## CdMg3SSeTe2 [Pmm2]
LAK results
conduction-band effective mass: 0.25 m_0

## kesterite SnZnCu2Se4 [I-4], indium incorporated on the tin sublattice, 1-in-4 replacement
optB88-vdW results
remark: doubtful: it includes the strain energy of another functional's geometry
substitutional energy: -0.3 eV

## (010)-oriented Pd5PtSi3 surface [Amm2], slab thickness = 16.7 Å
DFT (PBEsol) results
N(E) within ~0.2 eV of EF: 0.221 states/eV per atom

## ordered Sn0.25Ge0.75 [P3m1], neutral antisite germanium on the tin sublattice (site 2 of 2), 32-atom simulation cell, Sn-rich chemical potentials
PET-OMat-S (machine-learned potential) results
defect formation energy: -0.1 eV

## (100)-oriented TiSi surface [Cmmm], slab thickness = 9.0 Å
DFT (PBEsol) results
surface energy: 1.8 J/m^2

## 6H-ZnS, chlorine incorporated on the sulfur sublattice (site 2 of 3), 1-in-18 replacement
DFT (PBE) results
remark: doubtful
substitutional energy: 1.6 eV

## ordered Na0.5Li2.5Sb [P3m1]
DFT (PBEsol) results
formation enthalpy: -0.6 eV/atom

## (110)-oriented Ru2VTa surface [P4/mmm], slab thickness = 4.1 Å
DFT (PBEsol) results
N(E) within ~0.2 eV of EF: 1.264 states/eV per atom